Task: estimate the r2SCAN+rVV10 result for orthorhombic Br₂ClNa₃ (Immm, No. 71).
Answer: mean net atomic charge of Na from Bader analysis 0.87 e, mean net atomic charge of Br from Bader analysis -0.87 e and mean net atomic charge of Cl from Bader analysis -0.89 e

Q: What does r2SCAN give for Ca2Au4Zn5 (Fmmm)?
A: The unscreened Drude plasma energy is 4.98 eV, the lowest principal unscreened plasma frequency is 4.63 eV, the ħω of the lowest plasmon is 8.43 eV, the Q_LSP (−ε′/ε″) at 633 nm is 0.57, the solar absorptivity of the opaque material is 32 % and the visible light transmission (VLT) through a 10 nm film is 30 %.